{"formula": "trigonal Al6Ag2CoRu", "sg": "P3m1", "case": "using the RuCoCu2Al6 cell parameters", "xc": "HSE12", "calculated band gap [eV]": 0.0}
{"formula": "orthorhombic PtZrGe", "sg": "Pnma", "xc": "r²SCAN+SOC", "calculated band gap [eV]": 0.0}
{"formula": "hexagonal NbS", "sg": "P-6m2", "case": "ε_biax = +0.75% in the (0001) plane", "xc": "WC", "calculated band gap [eV]": 0.0}
{"formula": "tetragonal Ir6CoRu", "sg": "P4/mmm", "xc": "PBEsol", "calculated band gap [eV]": 0.0}
{"formula": "monoclinic Zn4AtI7", "sg": "Cm", "xc": "HSE06", "calculated band gap [eV]": 2.4}
{"formula": "monoclinic WCa2SeO8", "sg": "P2/c", "case": "under uniaxial strain of +1.5% in the [100] direction", "xc": "r²SCAN+rVV10", "calculated band gap [eV]": 4.6}
{"formula": "BeCu2GeSe4", "sg": "I-4", "xc": "HSE06", "calculated band gap [eV]": 1.6}
{"formula": "cubic AlRh4Nb", "sg": "F-43m", "case": "using the NbCo4Al cell parameters", "xc": "MS-PBEl", "calculated band gap [eV]": 0.0}
{"formula": "monoclinic CHN5O3", "sg": "Cc", "case": "under uniaxial strain of -2.4% in the [001] direction", "xc": "LDA", "calculated band gap [eV]": 3.1}
{"formula": "SbAlCl6", "sg": "C2/m", "case": "-1% biaxial strain in the (010) plane", "xc": "GW (G0W0 from r²SCAN)", "calculated band gap [eV]": 6.1}
{"formula": "orthorhombic Al6Ag5", "sg": "Immm", "case": "external pressure of 1.5 GPa", "xc": "PBEsol", "calculated band gap [eV]": 0.0}
{"formula": "C8H16N2O8S2", "sg": "P-1", "xc": "DD-RSH-CAM", "calculated band gap [eV]": 7.0}
{"formula": "ilmenite-type MgSiO3", "case": "ε_biax = +3% in the (11-20) plane", "xc": "B3LYP", "calculated band gap [eV]": 7.9, "lab value": "unstrained MgSiO3 (enstatite, Pbca): band gap 8.8 eV (300 K, normal-incidence specular reflectance)"}
{"formula": "triclinic Rh2FeTe4", "sg": "P-1", "xc": "HISS", "calculated band gap [eV]": 0.0}
{"formula": "orthorhombic Al3Ni5", "sg": "Cmmm", "xc": "HSE06", "calculated band gap [eV]": 0.0}
{"formula": "triclinic C14H14F2N2OZn", "sg": "P-1", "xc": "r²SCAN+D3(BJ)", "calculated band gap [eV]": 2.0}
{"formula": "hexagonal AlMo4GeC2", "sg": "P-6m2", "xc": "optB88-vdW", "calculated band gap [eV]": 0.0}
{"formula": "tetragonal Pd5VAs", "sg": "P4/mmm", "xc": "HSE12", "remark": "doubtful: the cell isn't fully relaxed", "calculated band gap [eV]": 0.0}
{"formula": "triclinic C8H6CrO4", "sg": "P-1", "xc": "GW (G0W0 from r²SCAN)", "calculated band gap [eV]": 4.8}
{"formula": "tetragonal PdMn", "sg": "P4/mmm", "xc": "optB86b-vdW", "calculated band gap [eV]": 0.0}
{"formula": "monoclinic ordered Hf2.5Zr1.5PtCu", "sg": "Cm", "case": "external pressure of 3 GPa", "xc": "PBEsol", "calculated band gap [eV]": 0.0}
{"formula": "tetragonal In3Fe", "sg": "P42/mnm", "case": "using the RuIn3 cell parameters", "xc": "HSEsol", "calculated band gap [eV]": 0.0}
{"formula": "trigonal ordered Ge0.5Sn0.5S1.25Se0.75", "sg": "P3m1", "case": "external pressure of 2 GPa", "xc": "HSE12", "calculated band gap [eV]": 0.9}
{"formula": "tetragonal AlNi4", "sg": "I4/m", "xc": "LAK", "calculated band gap [eV]": 0.0}
{"formula": "Ni4SnSb", "sg": "P4mm", "case": "+1.5% shear strain between [001] and [110]", "xc": "r²SCAN", "calculated band gap [eV]": 0.0}
{"formula": "tetragonal ZrScP2", "sg": "P4/mmm", "xc": "OFR2", "calculated band gap [eV]": 0.0}
{"formula": "C10H4N2S2", "sg": "P21/c", "case": "+3% biaxial strain in the (010) plane, other dimensions held", "xc": "r²SCAN+D3(BJ)", "calculated band gap [eV]": 2.1}
{"formula": "pyrite-type PbO2", "case": "ε_biax = -0.5% in the (001) plane", "xc": "HSEsol", "calculated band gap [eV]": 0.0, "lab value": "unstrained PbO2 (β, P42/mnm): optical gap 1.7 eV"}
{"formula": "trigonal InCdNaCl6", "sg": "P312", "xc": "DD-r²SCANH", "calculated band gap [eV]": 6.5}
{"formula": "KTlO", "sg": "C2/m", "xc": "evGW@r²SCAN", "calculated band gap [eV]": 2.5}
{"formula": "trigonal ZrCaSeO6", "sg": "P312", "case": "biaxially strained by +1.6% in the (11-20) plane, cell otherwise fixed", "xc": "HSE06", "calculated band gap [eV]": 3.8}
{"formula": "tetragonal Mn2NbV3", "sg": "P4/mmm", "xc": "PBEsol", "calculated band gap [eV]": 0.0}